Computed values

DFT-r2SCAN gives Mg5In in Cmmm an In 5s contribution to N(EF) in states per eV per In atom of 0.056 and an In 5p contribution to N(EF) in states per eV per In atom of 0.55. DFT-r2SCAN predicts that CaNi5Ga7 in Imm2 has a Ca 3d contribution to N(EF) in states per eV per Ca atom of 0.35, a Ni 3d contribution to N(EF) in states per eV per Ni atom of 0.66, a Ga 4s contribution to N(EF) in states per eV per Ga atom of 0.046 and a Ga 4p contribution to N(EF) in states per eV per Ga atom of 0.31. DFT-r2SCAN gives HfNb2Mo8 in C2/m a Hf 5d contribution to N(EF) in states per eV per Hf atom of 0.37, a Nb 4d contribution to N(EF) in states per eV per Nb atom of 0.42 and a Mo 4d contribution to N(EF) in states per eV per Mo atom of 0.40. DFT-r2SCAN gives ZrPdAgZn in F-43m a Zr 4d contribution to N(EF) in states per eV per Zr atom of 1.70, a Pd 4d contribution to N(EF) in states per eV per Pd atom of 0.29, an Ag 4d contribution to N(EF) in states per eV per Ag atom of 0.13 and a Zn 3d contribution to N(EF) in states per eV per Zn atom of 0.009. DFT-r2SCAN predicts that Ag2Pd5Hf in I4/mmm has a Hf 5d contribution to N(EF) in states per eV per Hf atom of 0.50, a Pd 4d contribution to N(EF) in states per eV per Pd atom of 0.16 and an Ag 4d contribution to N(EF) in states per eV per Ag atom of 0.064. DFT-r2SCAN gives NiMoP8 in P-31c a Mo 4d contribution to N(EF) in states per eV per Mo atom of 0.32, a Ni 3d contribution to N(EF) in states per eV per Ni atom of 0.14 and a P 3p contribution to N(EF) in states per eV per P atom of 0.091. DFT-r2SCAN predicts that Hf2RuSi2 in Immm has a Hf 5d contribution to N(EF) in states per eV per Hf atom of 0.59, a Ru 4d contribution to N(EF) in states per eV per Ru atom of 0.70 and a Si 3p contribution to N(EF) in states per eV per Si atom of 0.11. DFT-r2SCAN gives MnZrC in P-62m a Zr 4d contribution to N(EF) in states per eV per Zr atom of 0.48, a Mn 3d contribution to N(EF) in states per eV per Mn atom of 0.68 and a C 2p contribution to N(EF) in states per eV per C atom of 0.25. DFT-r2SCAN predicts that RhLiH3 in Pm-3m has a Rh 4d contribution to N(EF) in states per eV per Rh atom of 0.39 and a H 1s contribution to N(EF) in states per eV per H atom of 0.050. DFT-r2SCAN predicts that In3TiSc4 in I4/mmm has a Sc 3d contribution to N(EF) in states per eV per Sc atom of 0.74, a Ti 3d contribution to N(EF) in states per eV per Ti atom of 0.31, an In 5s contribution to N(EF) in states per eV per In atom of 0.009 and an In 5p contribution to N(EF) in states per eV per In atom of 0.17. DFT-r2SCAN gives Ni4Nb3Ge4 in Immm a Nb 4d contribution to N(EF) in states per eV per Nb atom of 1.53, a Ni 3d contribution to N(EF) in states per eV per Ni atom of 0.84, a Ge 4s contribution to N(EF) in states per eV per Ge atom of 0.033 and a Ge 4p contribution to N(EF) in states per eV per Ge atom of 0.19. DFT-r2SCAN gives SrPt2SnSb in P4/nmm a Sr 4d contribution to N(EF) in states per eV per Sr atom of 0.39, a Pt 5d contribution to N(EF) in states per eV per Pt atom of 0.31, a Sn 5s contribution to N(EF) in states per eV per Sn atom of 0.046, a Sn 5p contribution to N(EF) in states per eV per Sn atom of 0.31, a Sb 5s contribution to N(EF) in states per eV per Sb atom of 0.041 and a Sb 5p contribution to N(EF) in states per eV per Sb atom of 0.51. r²SCAN+rVV10 gives Sb8Te9 in R-3m a Sb 5s contribution to N(EF) in states per eV per Sb atom of 0.001, a Sb 5p contribution to N(EF) in states per eV per Sb atom of 0.014, a Te 5s contribution to N(EF) in states per eV per Te atom of 0.002 and a Te 5p contribution to N(EF) in states per eV per Te atom of 0.004. DFT-r2SCAN predicts that Nb2Ta4C3P3 in C2/c has a Ta 5d contribution to N(EF) in states per eV per Ta atom of 0.43, a Nb 4d contribution to N(EF) in states per eV per Nb atom of 0.56, a C 2p contribution to N(EF) in states per eV per C atom of 0.083 and a P 3p contribution to N(EF) in states per eV per P atom of 0.13. DFT-r2SCAN gives PtMn2Nb in P4/mmm a Nb 4d contribution to N(EF) in states per eV per Nb atom of 0.35, a Mn 3d contribution to N(EF) in states per eV per Mn atom of 0.24 and a Pt 5d contribution to N(EF) in states per eV per Pt atom of 0.13. DFT-r2SCAN predicts that Sn3In in I4/mmm has an In 5s contribution to N(EF) in states per eV per In atom of 0.12, an In 5p contribution to N(EF) in states per eV per In atom of 0.21, a Sn 5s contribution to N(EF) in states per eV per Sn atom of 0.070 and a Sn 5p contribution to N(EF) in states per eV per Sn atom of 0.36.